| Compound | Case | Method | Remark | Result |
|---|---|---|---|---|
| rocksalt YAs | r2SCAN-optimized geometry | LAK + Boltzmann transport with a constant mean free path | the same calculation in r2SCAN missed its lab check; the mean Hall coefficient's sign depends on the scattering that is assumed | ordinary R<sub>H</sub> at 295 K (low-field limit, negative if electron-like) -24.2 ×10⁻¹⁰ m³/C |
| a-Si<sub>3</sub>N<sub>4</sub> slab terminated by NH<sub>2</sub> (4.3 nm⁻²) and NH (4.3 nm⁻²) | reaction N-H* + RuCpEt(CO)2 → N-RuEt(CO)2* + CpH (RuCpEt(CO)2 = dicarbonyl(cyclopentadienyl)(ethyl)ruthenium), A = 1.16 nm², P = 10 Pa | transition-state theory on rev-vdW-DF2//r²SCAN+rVV10 | this method missed its lab check on sticking probabilities; a higher saddle may lie on the way; its edge-sharing tetrahedra may be unusually reactive; one patch of a glass that a learned potential made; the slab has a lower form | log10 of the net rate per site in s⁻¹ at 150 °C, ignoring competing reactions -11.6; log10 of the net rate per site in s⁻¹ at 250 °C, ignoring competing reactions -9.8; log10 of the net rate per site in s⁻¹ at 350 °C, ignoring competing reactions -8.4; log10 of the net rate per site in s⁻¹ at 450 °C, ignoring competing reactions -7.5 |
| MoBr<sub>4</sub> + Si<sub>2</sub>H<sub>6</sub> → MoHBr<sub>3</sub> + SiH<sub>3</sub>SiH<sub>2</sub>Br (gas-phase ligand exchange) | - | r²SCAN-D4//ωB97X-D3(BJ) | not checked against measurements | Δ<sub>r</sub>H(298 K) 41.1 kJ mol⁻¹ |
| gas-phase reaction Al(EtCp)Cl2 → AlHCl2 + cyclo[C(CHCH3)CHCHCHCH] | - | RPBE//PBE0-D3(BJ) | the same calculation in ωB97M-V missed its lab check on main-group barriers; a bond opens before this saddle, over an unknown barrier | transition-state enthalpy relative to reactants at 298 K, one step 157.4 kJ mol⁻¹ |
| CH<sub>2</sub>CH* + O* → CH<sub>2</sub>C* + OH* step on the (10-15) surface of Ru | - | rev-vdW-DF2 | this method missed its lab check | energy barrier measured from the isolated adsorbed reactants 1.35 eV |
| the first transition state in the aqueous cleavage of the Si-N bond of Si(OH)3-NH2 (a cluster model of silicon nitride) by H3PO4 | 1 further explicit water, etchant at 1 mol/L, associative path; at this point: Si-O forms | ωB97M-V/SMD//B3LYP-D4 | - | Wiberg bond index of the Si–N bond to the leaving group 0.54; IAO charge on the central Si atom 1.92 e; charge of the departing N atom in the intrinsic atomic orbital basis -0.78 e; Wiberg bond index of the forming Si–O bond 0.09 |
| (10-14)-oriented CoCl<sub>2</sub> surface | reaction Co* + 2 Cl* + CH3OH(g) → Co vacancy + CoCl(OCH3)(g) + HCl(g) at a top Co atom (originally bonded to 5 Cl), 1.49 nm² supercell | r²SCAN+rVV10 | this method missed its lab check on which materials etch | net reaction energy per atom removed 3.47 eV |
| amorphous MoO3 with 4.1 OH per nm² (a model of molybdenum's native oxide) | reaction O-H* + MoO2Cl2 → O-MoO2Cl* + HCl at a full inhibitor layer of 3-hexyne (bound by hexyne + H* → C6H11*; 2.7 per nm²), 1.46 nm² cell, gas at 10 Pa | transition-state theory on HSE06-D3(BJ)//r²SCAN+rVV10 | not checked against measurements; from a constrained structure, not a true saddle; one patch of a glass that a learned potential made; the products lie above the transition state; the separated products may be too high; with estimated vibrations | log10 of the net rate per site in s⁻¹ at 250 °C, ignoring competing reactions -4.6; log10 of the net rate per site in s⁻¹ at 400 °C, ignoring competing reactions -3.8; log10 of the net rate per site in s⁻¹ at 550 °C, ignoring competing reactions -3.2 |
| Si(100)-(2×1) with two H atoms per dimer, one at each end | surface Si atom (bonded to H and 2 Si, and to C of the adsorbate; 0.1 Å above the adsorbate-free surface's top heavy atom) beside reacted ZnMe2 (split into CH3Zn (on Si) and CH3 (on Si)), coverage 0.85 × 10¹⁴ cm⁻² | r²SCAN on r²SCAN+rVV10 geometries | other products may be lower | Bader charge on Si in the ground state 1.35 e; Bader charge of Si with the core hole (hole charge included) 0.06 e |
| MoI<sub>2</sub>* + H* -> MoI* + HI* step on the Si-terminated tetragonal MoSi<sub>2</sub>(112) slab | - | harmonic transition-state theory on optB88-vdW//rev-vdW-DF2 | the same calculation in rev-vdW-DF2 missed its lab check on barriers; the saddle has no imaginary mode on a rigid slab | log10(k<sub>f</sub>/s⁻¹) at 200 °C, per site at unit coverages -6.4; log10(k<sub>f</sub>/s⁻¹) at 300 °C, per site at unit coverages -3.0; log10(k<sub>f</sub>/s⁻¹) at 400 °C, per site at unit coverages -0.6; base-10 logarithm of the per-site reverse rate constant in s⁻¹ at 300 °C and unit coverages 12.5 |
| initially bare GaN(10-10) after substitution of 4.1 N per nm², each by 3 Cl | 0.99 nm² supercell | HSE06//r²SCAN+rVV10 | a rebuilt layer, which a real surface needn't reach | highest occupied energy level in the top half of the slab with respect to vacuum -7.74 eV; LUMO energy of the top half of the slab with respect to the vacuum level -4.12 eV |
| rutile GeO<sub>2</sub> | copper replacing germanium, charge -1, spin 1, about D2h symmetry, nucleus: O with 3 Ge at 1.89 Å, 4.35 Å from the atom with the most spin, mean of 2 alike | hybrid DFT (HSE06) | - | smallest-magnitude principal value of the ¹⁷O hyperfine tensor -2.61 MHz; principal component of A(¹⁷O) with the second-largest magnitude -2.61 MHz; principal component of A(¹⁷O) with the largest absolute value -6.38 MHz; core contribution to the ¹⁷O Fermi contact term 0.87 MHz |